DFT results

ordered Cd0.5Hg0.5S0.5Te0.5 (R3m), (10-10) biaxial strain, ε = -3.6%; Stillinger-Weber (force field); E(ε) − E(0) 20.57 meV atom⁻¹; mean in-plane stress σ∥ (positive = tensile) -3.241 GPa
Ti3TaNb2Mn3Ru3 (Cmm2); DFT (LDA); electronic density of states near the Fermi level (within about 0.4 eV) 0.407 states/eV per atom
GdIr3Pt2 (P6/mmm); PBEsol+U; total magnetic moment per atom 1.16 μ_B/atom
La-Y-Pt compound LaYPt2 (Amm2); MACE-MPA-0 (machine-learned potential); softest optical mode frequency at q = 0 (negative if unstable) 63.08 cm⁻¹
TaRe2S5Se (P3m1); rVV10 (remark: without LO-TO splitting); top zone-centre optical mode 375 cm⁻¹
ZrSc5C3 (Cm); hybrid DFT (HSE06); electronic density of states near the Fermi level (within about 0.4 eV) 0.389 states/eV per atom; highest zone-center phonon frequency of the computed cell 588.6 cm⁻¹; alloy formation enthalpy from the R-3m parent compounds Sc2C and Zr2C 10.69 meV atom⁻¹
ordered Na0.5K1.5S (P-4m2); GAM (remark: without LO-TO splitting); top zone-centre optical mode 191 cm⁻¹
SrPdMnGe2 (strontium palladium manganese germanide) (F222); DFT (r2SCAN); total magnetic moment per atom 0.73 μ_B/atom